Calculated properties

N/Pt(100) (single adatom) / r2SCAN+rVV10 (remark: not checked against measurements) / adsorption energy from the free atom (negative if bound) -4.528 eV
fluorinated monoclinic HfO2(001) surface with 7.6 bridging F atoms per nm², surface Hf atom (bonded to 3 O and 2 F, and to F of the adsorbate; 1.2 Å below the adsorbate-free surface's top heavy atom) beside reacted NF3 (split into NO (with O from the slab, with no bond to the surface) and 3 × F (on Hf)), coverage 0.95 per nm² / r2SCAN+rVV10 (remark: one of several forms of this termination; the surface is metastable, as it has a lower form; other products may be lower) / shortest bond length Hf-O 2.00 Å / longest bond length Hf-O 2.17 Å / shortest bond length Hf-F 2.02 Å / longest bond length Hf-F 2.06 Å / bond length Hf-F (to the adsorbate) 2.05 Å
α-cristobalite SiO2(101) slab with single (Q3) silanols at a coverage of 4.9 nm⁻², O atom (in C3H9O4Si; bonded to O and Si) of the adsorbed product of the step O-SiMe2(OMe)* + O3 → O-SiMe(OMe)(OOOMe)* (earlier: SiMe2(OMe)2 binds at O-H and loses OMe as MeOH), coverage 0.61 per nm² / r2SCAN on r2SCAN+rVV10 geometries (remark: the product may have lower forms) / Bader charge of O (ground state) -0.81 e
layered hexagonal AlN co-doped with 12.5 cat% Ga and 12.5 cat% La, held flat, stress-free, one quasi-random Al36Ga6La6N48 cell / GGA-PBEsol (remark: not checked against measurements) / lattice constant a 3.416 Å / lattice constant c 4.458 Å
AlSb, interstitial palladium (Pd_i) / r2SCAN+rVV10 with HSE06 band edges (remark: a lower state may be missing; a further charge may be stable) / only stable charge 0.00 e
Na/F co-doped BaZrO3 perovskite (1 Na replacing Ba and 1 F replacing O per 8 f.u.), lowest arrangement found, stress-free, space group Amm2, pseudocubic axes a ≤ b ≤ c / DFT-LDA (remark: the same calculation in PBEsol on the r2SCAN+rVV10 structure missed its lab check; its symmetry isn't settled) / optical permittivity along a 4.81 / optical permittivity along b 4.81 / optical permittivity along c 4.67
amorphous indium gallium zinc oxide with an atomic ratio of In:Ga:Zn = 1:3:6, O atom (bonded to 2 In and 2 Zn; 2.85 Å from the defect) at an O vacancy (charge +2; the missing O was bonded to 1 In and 3 Zn; nearest metals Zn at 2.2 Å, Zn at 2.2 Å, Zn at 2.3 Å, In at 2.4 Å and Zn at 3.0 Å) / HSE06 on r2SCAN geometries (remark: such values missed their lab check; a learned potential made the glass; includes a lasting rearrangement of the glass) / quadrupole coupling C_Q of ¹⁷O -2.40 MHz
GaN, complex of iron incorporated on the gallium sublattice and interstitial beryllium (Fe_Ga–Be_i), in its lowest form at each charge / HSE06 hybrid DFT (remark: not checked against measurements) / relaxation volume (charge +1, Fermi level at the valence band top) 7.2 Å³ / relaxation volume (charge +1, Fermi level at the conduction band bottom) 13.3 Å³ / slope of the formation energy with tensile biaxial strain in the (001) plane (charge +1, Fermi level at the valence band top) -89 meV/% / slope of the formation energy with tensile strain under uniaxial stress along [100] (charge +1, Fermi level at the valence band top, minimum over orientations) -32 meV/% / slope of the formation energy with tensile strain under uniaxial stress along [100] (charge +1, Fermi level at the valence band top, maximum over orientations) -27 meV/%
CoSi2 (space group Fm-3m), freestanding 1.13-nm-thick (110)-oriented thin film, 6 atomic layers, with 5 H atoms/nm² adsorbed in an ordered layer on the top face, 300 K, current along [001] / RPBE on rescaled r2SCAN geometries (remark: not checked against measurements) / ballistic conductance per width (Fermi level shifted by -0.2 eV) 5.19 G₀/nm / ballistic conductance per width (Fermi level shifted by -0.1 eV) 5.03 G₀/nm / ballistic conductance per width (Fermi level shifted by +0.1 eV) 6.39 G₀/nm / ballistic conductance per width (Fermi level shifted by +0.2 eV) 6.47 G₀/nm
amorphous In-Ga-Zn oxide (In:Ga:Zn = 4:1:1), O atom (bonded to 2 In and 1 Ga at 1.81 to 2.22 Å), defect-free, quenched sample 5 / HSE06 on r2SCAN geometries (remark: such values missed their lab check; a learned potential made the glass) / quadrupole coupling C_Q of ¹⁷O 4.62 MHz
bare AlN(10-10), N atom (in C9H24HfN3; bonded to 2 C and Hf, and to Al of the surface; one of 2 alike) of reacted Hf(NEtMe)4 (split into C9H24HfN3 (on Al and N) and C3H8N (on Al)), coverage 0.59 per nm² / HSE06 ΔSCF on r2SCAN+rVV10 geometries (remark: not checked against measurements; other products may be lower) / core-level N 1s binding-energy shift (relative to N bonded to 2 C and Hf in gaseous Hf(NEtMe)4) 0.76 eV
amorphous In-Ga-Zn oxide (In:Ga:Zn = 1:4:1), O atom (neighbours Ga at 1.86 Å (which has 4 O), Ga at 1.90 Å (4 O), Ga at 2.03 Å (5 O); 2.52 Å from the defect) at an O vacancy (charge +2; the missing O was bonded to 1 In and 2 Ga; nearest metals Ga at 2.6 Å, In at 2.6 Å, Ga at 2.8 Å, Ga at 3.0 Å and Ga at 3.2 Å) / LAK with a full core hole on r2SCAN geometries (remark: such values missed their lab check; a learned potential made the glass) / shift of the onset of the O K-edge absorption (relative to the same atom without the defect) 0.34 eV / shift of the centroid of the O K-edge absorption (relative to the same atom without the defect) -0.34 eV
Ta(110) (clean surface), O atom (in ORu; bonded to Ru, and to 2 Ta of the surface) of reacted RuO4 (split into ORu (on Ta) and 3 × O (on Ta)), coverage 0.81 per nm² / r2SCAN ΔSCF on r2SCAN+rVV10 geometries (remark: not checked against measurements; other products may be lower) / core-level O 1s binding-energy shift (relative to O bonded to Ru in gaseous RuO4, after adding the adsorbate-free surface's work function) -3.93 eV / initial-state part of the O 1s shift (relative to O bonded to Ru in gaseous RuO4, after adding the adsorbate-free surface's work function) -1.19 eV / final-state (screening) part of the O 1s shift (relative to O bonded to Ru in gaseous RuO4, after adding the adsorbate-free surface's work function) -2.74 eV
gas-phase abstraction Rh(EtCp)(cod) + OH → Rh(cyclo[C(CHCH3)CHCHCHCH])(cod) + H2O, cod: 1,5-cyclooctadiene / PBE0-D3(BJ)//ωB97X-D3(BJ) (remark: the same calculation in ωB97M-V missed its lab check on transition metals' reaction enthalpies) / reaction enthalpy at 298 K -124.9 kJ/mol
CuAu-I ordered In0.5Ga0.5As (space group P-4m2), silver incorporated on the gallium sublattice (Ag_Ga), an ordered alloy, in its lowest form at each charge / DD-r2SCAN (remark: not checked against measurements) / transition level above valence band (-1/-2) 0.52 eV / pressure coefficient of the transition level's height above the valence band (-1/-2) 13 meV/GPa / pressure coefficient of the transition level's depth below the conduction band (-1/-2) 86 meV/GPa
layered hexagonal AlN co-doped with 8.33 cat% Mg and 8.33 cat% Hf, held flat, clamped to the wurtzite phase's (0001) plane at 0% biaxial strain, one quasi-random Al40Mg4Hf4N48 cell / HSE06 on r2SCAN+rVV10 geometries (remark: not checked against measurements) / energy relative to the wurtzite film 321.9 meV per formula unit